reaction TaBr5* + AlI2* → TaBr4* + AlBrI2* on the Al-terminated Al3Ta(110) surface
functional: rev-vdW-DF2
remark: close to its periodic image, so may depend on the cell's size
Ta–Br distance in the transition state, breaking bond: 3.12 Å
dTS(Br-Al), forming bond: 3.06 Å
modulus of the imaginary harmonic frequency of the transition structure on a rigid slab: 60 cm^-1
Bader charge on the adsorbate in the transition state (net): -2.69 e
change in forward activation energy on including zero-point energy: -0.01 eV

the reaction Ta(NH2)Br2* → Ta(NH2)Br* + Br* on N-terminated ε-TaN(10-11)
functional: rev-vdW-DF2
Ta–Br distance in the transition state, breaking bond: 3.02 Å
modulus of the imaginary harmonic frequency of the transition structure on a rigid slab: 32 cm^-1
Bader charge on the adsorbate in the transition state (net): 0.06 e
change in forward activation energy on including zero-point energy: 0.01 eV

step TaBr2* + H* → TaBr* + HBr* on TaSi2(10-12) with Si termination
functional: rev-vdW-DF2
Ta–Br distance in the transition state, breaking bond: 3.62 Å
dTS(Br-H), forming bond: 1.56 Å
modulus of the imaginary harmonic frequency of the transition structure on a rigid slab: 49 cm^-1
Bader charge on the adsorbate in the transition state (net): 0.36 e
change in forward activation energy on including zero-point energy: -0.05 eV